When TmPt2Cd (#225) is calculated with DFT-PBE, the incompressibility is 124 GPa.
When GeF2 (P41212) is calculated with DFT-HSE06, the calculated Eg^dir is 5.61 eV.
We ran DFT-PBE on EuRhB (#139) and found that its volume per atom is 20.2 Å³ per atom.
We ran r2SCAN0 on LuGaF6 (#225) and found that its net spin moment is 0.00 μB per atom.
We ran DFT-r2SCAN on LaNi4B (#191) and found that its ΔHf is -0.38 eV/atom.
When Cs3BiBr6 (R-3c) is calculated with DFT-PBE, the volume per atom is 48.4 Å³ per atom.
We ran DFT-r2SCAN on BaSrSbCl (#62) and found that its net spin moment is 0.00 μB per atom.
When GdPt2Zn (Fm-3m) is calculated with DFT-PBE, the ΔHf is -0.78 eV/atom.